Simulation summary

Calculations on electron carriers in Si5O(PO4)6 (R-3) with r2SCAN with spin–orbit coupling yield a S at carrier concentration 1e+18 cm⁻³ and T = 300 K of -416 μV K⁻¹, a S at carrier concentration 1e+19 cm⁻³ and T = 300 K of -224 μV K⁻¹ and a S at carrier concentration 1e+20 cm⁻³ and T = 300 K of -74 μV K⁻¹.
With r2SCAN+rVV10 and r2SCAN, we obtain for Zn2SnSe4 (I-42m) a highest electromechanical coupling k² in the thickness-shear mode of 0.7 %, a highest transverse thin-film piezoelectric coefficient e_31,f of 0.17 C/m2 and a largest piezoelectric energy harvesting (PEH) figure of merit of 0.3 GPa.